DFT results

* Mo2Al3 in I4/mmm, -2.4% biaxial strain in the (001) plane: HISS density of states within about 0.2 eV of the Fermi energy 0.293 states/eV per atom, average in-plane normal stress (+ tensile, − compressive) -8.672 GPa
* MoPt2 in Immm, orthorhombic, at 12 GPa: revTPSS density of states within about 0.2 eV of the Fermi energy 0.578 states/eV per atom, Fermi-surface average of vF 5.612 10⁵ m/s
* TiFeNiZn in F-43m: PBEsol+SOC density of states within about 0.2 eV of the Fermi energy 0.303 states/eV per atom
* Au3Mg4 in I4/mmm, tetragonal: DFT-LDA density of states within about 0.2 eV of the Fermi energy 0.308 states/eV per atom
* Zr2Ta2C3 in C2/m, monoclinic, at 1.5 GPa: r2SCAN meta-GGA density of states within about 0.2 eV of the Fermi energy 0.279 states/eV per atom
* Y2WMoSn2C in Cm: SOGGA density of states within about 0.2 eV of the Fermi energy 0.368 states/eV per atom
* Cu3AuZn in C2/c, monoclinic: r2SCAN meta-GGA density of states within about 0.2 eV of the Fermi energy 0.271 states/eV per atom
* W2Zr3N5 in P-6m2, on the lattice of W2Mo3N5: WC density of states within about 0.2 eV of the Fermi energy 0.221 states/eV per atom
* Ni3CdAl2 in P4/mmm: HSE06 hybrid DFT density of states within about 0.2 eV of the Fermi energy 0.297 states/eV per atom
* SrAgAl3Ga3 in P4mm, -0.5% biaxial strain in the (100) plane: vdW-DF2 (remark: doubtful) density of states within about 0.2 eV of the Fermi energy 0.246 states/eV per atom
* Co3Pt2 in P-3m1, trigonal, +0.75% biaxial strain in the (0001) plane: WC density of states within about 0.2 eV of the Fermi energy 1.000 states/eV per atom, spin polarization around the Fermi energy -37.86 %, largest on-site spin moment 1.872 Bohr magnetons
* InAl4NSb4 in R3m, rhombohedral: r2SCAN meta-GGA density of states within about 0.2 eV of the Fermi energy 0.109 states/eV per atom
* PdNi2Sn in P4/mmm, tetragonal: r2SCAN meta-GGA density of states within about 0.2 eV of the Fermi energy 0.592 states/eV per atom, Fermi-surface average of vF 1.722 10⁵ m/s, G_Hill 75.75 GPa, Hill-averaged Young's modulus 199.2 GPa, elastic stiffness constant C11 259.8 GPa, elastic stiffness constant C12 143.0 GPa
* Sc4RuCo in I422, tetragonal, at 4 GPa: MS-B86bl density of states within about 0.2 eV of the Fermi energy 0.948 states/eV per atom
* EuAu in Cmcm, +0.8% biaxial strain in the (001) plane: DFT (PBEsol) density of states within about 0.2 eV of the Fermi energy 2.277 states/eV per atom, Fermi-surface average of vF 1.440 10⁵ m/s, spin polarization around the Fermi energy 75.30 %, largest on-site spin moment 6.578 Bohr magnetons, energy difference ΔE with respect to the unstrained lattice 0.396 meV/atom, average in-plane normal stress (+ tensile, − compressive) 0.507 GPa
* TiSnS2Se2 in Cm, monoclinic, -2.4% uniaxial strain along [010]: r2SCAN meta-GGA density of states within about 0.2 eV of the Fermi energy 0.178 states/eV per atom
* RhPdNi2Ge2 in P4mm, tetragonal: SCAN density of states within about 0.2 eV of the Fermi energy 0.390 states/eV per atom
* Ca2Zn6SiGe in Amm2, orthorhombic: SCAN density of states within about 0.2 eV of the Fermi energy 0.259 states/eV per atom
* Y3SiC in Pm-3m: rSCAN density of states within about 0.2 eV of the Fermi energy 0.418 states/eV per atom
* Hf2Ti2In in Pmmm, orthorhombic: DFT-LDA density of states within about 0.2 eV of the Fermi energy 1.254 states/eV per atom
* ZrZn2Ga in P63/mmc, on the lattice of ZrCu2Ga: r2SCAN-L density of states within about 0.2 eV of the Fermi energy 0.507 states/eV per atom
* HgSnAs2 in Cm, monoclinic: PBEsol+D3(BJ) density of states within about 0.2 eV of the Fermi energy 0.228 states/eV per atom, Fermi-surface average of vF 4.417 10⁵ m/s
* HfTaV2O6 in R3, rhombohedral: r2SCAN meta-GGA density of states within about 0.2 eV of the Fermi energy 0.341 states/eV per atom, spin polarization around the Fermi energy 99.25 %, largest on-site spin moment 2.409 Bohr magnetons
* Mo2IrAg2Pt3 in Pmm2, orthorhombic, -3% uniaxial strain along [001]: DFT (PBEsol) density of states within about 0.2 eV of the Fermi energy 0.881 states/eV per atom, energy difference ΔE with respect to the unstrained lattice 11.64 meV/atom, applied uniaxial stress (σ > 0 for tension) -8.626 GPa
* V4NbGa3 in I4/mmm, tetragonal: MS1 density of states within about 0.2 eV of the Fermi energy 1.227 states/eV per atom
* TaRu in P4/mmm, -0.75% uniaxial strain along [001]: DFT (PBEsol) density of states within about 0.2 eV of the Fermi energy 0.991 states/eV per atom, Fermi-surface average of vF 4.887 10⁵ m/s, energy difference ΔE with respect to the unstrained lattice 0.563 meV/atom, applied uniaxial stress (σ > 0 for tension) -1.237 GPa
* PdHF6 in C2/m, monoclinic, +1.5% biaxial strain in the (001) plane, other dimensions held: optB88-vdW (remark: doubtful: the average over energy may be far from the value at the Fermi level itself, and can even change the other way) density of states within about 0.2 eV of the Fermi energy 0.784 states/eV per atom
* MgHg3Se2Te2 in Cmmm: BEEF-vdW density of states within about 0.2 eV of the Fermi energy 0.468 states/eV per atom
* TaTiW4 in C2/m, +0.8% uniaxial strain along [010]: DFT (PBEsol) density of states within about 0.2 eV of the Fermi energy 0.676 states/eV per atom, energy difference ΔE with respect to the unstrained lattice 0.975 meV/atom, applied uniaxial stress (σ > 0 for tension) 2.510 GPa
* Rh4Ir2In2BC in I4/mmm, tetragonal: WC density of states within about 0.2 eV of the Fermi energy 0.522 states/eV per atom
* SrIr2Si2 in I4/mmm, tetragonal, +3% uniaxial strain along [100]: TASK density of states within about 0.2 eV of the Fermi energy 0.223 states/eV per atom
* Ta2Nb3 in I4/mmm, on the lattice of Ta2Mo3: HSEsol density of states within about 0.2 eV of the Fermi energy 1.002 states/eV per atom